Computed values

According to r2SCAN meta-GGA, Sr3MgGe2O8 in C2/c (element: O) has an avg. screening shift (O 1s) of 2.06 eV.
At the r2SCAN meta-GGA level, scheelite-type AgReO4 (element: O) shows an avg. screening shift (O 1s) of 1.08 eV.